Computed values

At the HISS level, a fluorine self-interstitial in cubic calcium fluoride (net spin moment: 0 μB for charge +1, 1 μB for charge 0) (remark: the spin is unsure; may be a broken-symmetry spin state) shows a mass-weighted displacement ΔQ between charge states +1 and 0 of 9.35 amu^½ Å and a peak atomic displacement for the +1/0 charge-state pair of 1.61 Å. According to r²SCAN+rVV10, the band of the Si-O stretch of O bonded to Hf and Si (one mode per cell) at the reacting site before the step O-H* + O-Hf(OH)3* → (O)2Hf(OH)2* + H2O (earlier: HfCl4 binds at O-H and loses Cl as HCl, then H2O replaces the grafted group's Cl with OH, releasing HCl (three times)) on a-SiO2 with 4.1 surface OH sites per nm² (1.5 nm² supercell) (remark: not checked against measurements; one small patch, and a learned potential made the glass) has an IR intensity per cell from the dynamic dipole normal to the surface of 250 km/mol. At the RPBE level, boron diffusion along the Σ5 (210)[001] symmetric tilt grain boundary in fcc copper (remark: the same calculation in r2SCAN missed its lab check) shows a segregation energy from the Cu lattice interior, most stable bulk site as reference (negative = stable segregation) of -1.25 eV. According to HSE06, magnesium incorporated on the germanium sublattice in quartz-type germanium dioxide (charge +2, spin 2, about C1 symmetry, nucleus: Mg with 5 O at 2.00 to 2.24 Å, part of the defect, 3.42 Å from the atom with the most spin) (remark: a lower, rearranged state exists; the ground state is unsure; the isotropic part lacks core polarization) has an isotropic part of the ²⁵Mg hyperfine tensor of 2.25 MHz and a ²⁵Mg axial hyperfine parameter b (A∥ = a + 2b) of 0.05 MHz. At the RPBE//rev-vdW-DF2 level, cyclo[CH(SiCl3)CHCHCHCH]* dissociating to (Cp)* + SiCl3* on the scandium/silicon-terminated ScSi(010) surface (axes c < a < b) (remark: not checked against measurements) shows a ΔrE for separately adsorbed species of -2.47 eV. According to ωB97M-V//ωB97X-D3(BJ), the gas-phase protolysis Nb((CH3)3CN)(N(CH3)2)3 + H2O2 → Nb((CH3)3CN)(N(CH3)2)2(OOH) + HN(CH3)2 (remark: this method missed its lab check on transition metals' reaction enthalpies) has an enthalpy of reaction at 298 K of -68.3 kJ mol⁻¹, a reaction Gibbs free energy (T = 100 °C, p = 1 bar) of -72.1 kJ mol⁻¹, a reaction Gibbs free energy (T = 200 °C, p = 1 bar) of -73.5 kJ mol⁻¹, a reaction Gibbs free energy (T = 300 °C, p = 1 bar) of -74.8 kJ mol⁻¹ and a reaction Gibbs free energy (T = 400 °C, p = 1 bar) of -76.2 kJ mol⁻¹. According to RPBE ΔSCF on r²SCAN+rVV10 geometries, an O atom (bonded to C, and to Si of the surface) of intact adsorbed Co2(CO)8 on bare CoSi2(111), ending in a Si-Co-Si trilayer (coverage 0.91 per nm²) (remark: not checked against measurements; at best metastable, as a reacted form is lower) has a ΔEB(O 1s) + Φ(adsorbate-free surface), relative to the average over 6 O bonded to C in gaseous Co2(CO)8 of -3.11 eV. According to HSE06, Be on Al's site next to Ge on Al's site in wurtzite AlN (P63mc) (charge +1, spin 1/2, about C1 symmetry, nucleus: N with 3 Al at 1.88 to 1.89 Å, with the most spin) has an isotropic hyperfine parameter A_iso of ¹⁴N of 22.3 MHz, a nitrogen-14 anisotropic hyperfine parameter (A∥ − a)/2 of 35.3 MHz, an e²Qq/h (¹⁴N) of 5.71 MHz, an asymmetry parameter η of 0.01, a Voronoi spin population of the atom of 0.765 electrons and a s-orbital spin population in the atom's PAW sphere of 0.018 electrons.